First-principles data

| crystal | system | method | remark | Ga 1s XPS binding energy shift (initial-state approximation) referenced to the mean of all Ga sites in the defect-free film [eV] | ΔE_B(Ga 1s, initial state) with respect to the same site in the defect-free cell [eV] |
|---|---|---|---|---|---|
| amorphous oxide of Ga and Zn in the atomic ratio 5:1 | Ga atom (bonded to 4 O; 3.66 Å from the defect) at an O vacancy holding one H (charge +1; as H on metal; the missing O was bonded to 3 Ga; nearest metals Ga at 1.8 Å, Ga at 2.1 Å, Ga at 2.9 Å, Ga at 3.1 Å and Ga at 3.7 Å) | DFT-r2SCAN | not checked against measurements; a learned potential made the glass; includes a lasting rearrangement of the glass; without the cell's charged background, about 0.2 eV higher per unit of positive charge; with the core hole its sign may differ | -0.12 | -0.15 |